Computed values

Calculations on thermal ALD of RuAl on Al-terminated RuAl(100) from RuF5, then AlCl3, then H2 (doses: 10 Pa for 2 s then 100 Pa for 10 s then 100 Pa for 10 s, with 5 s purges) with a mean-field microkinetic model on RPBE//rev-vdW-DF2 (worse than guessing on published processes) (remark: this model missed its lab check; saturation is unsure, as dense layers rebuild the surface; no growth of RuAl, with solid AlF3 favoured; that may be false, as this functional puts deposition too far uphill) yield a net areal density of Al atoms added per cycle at 100 °C of 0.00 atoms/nm², a net areal density of Ru atoms added per cycle at 100 °C of 0.00 atoms/nm², a net areal density of Al atoms added per cycle at 200 °C of 0.00 atoms/nm² and a net areal density of Ru atoms added per cycle at 200 °C of 0.00 atoms/nm².